K2NbCl6 in P-3m1 was studied in optB88-vdW, where its density of states within about 0.4 eV of the Fermi energy equals 0.732 states/eV per atom.

Within r²SCAN, a neutral Mg interstitial (Mgᵢ) in Mg3 Pd2 Rh1 Y3 in P31m (supercell size: 27 atoms) is found to have a density of states within about 0.4 eV of the Fermi energy of 0.639 states/eV per atom.

Within MS1, Hf-site Ta (Ta_{Hf}) in Hf1 N3 Y2 in P3̄m1 (1-in-4 replacement) is found to have a density of states within about 0.4 eV of the Fermi energy of 0.215 states/eV per atom.

Within r²SCAN, Al6 Co2 Ni2 Rh1 Ru1 in Pmm2 is found to have a density of states within about 0.4 eV of the Fermi energy of 0.300 states/eV per atom, a degree of spin polarisation around EF of 13.37 %, a Hill shear modulus of 112.2 GPa, an E_VRH of 281.1 GPa, a highest spin magnetic moment among all atomic sites of 0.976 μ_B and an E_mix (ref. RuCo₂Ni₃Al₆ and RuCo₂Rh₃Al₆, both Pmm2) of 1.377 meV per atom.